Calculated properties

CdNa₂Ge₂Se₆ in Cc, Ag at an interstitial site (Agᵢ) by DFT-r2SCAN → ΔV on adding one Ag atom 13.0 Å³, change in total magnetic moment of the cell on adding one Ag atom 0.00 μB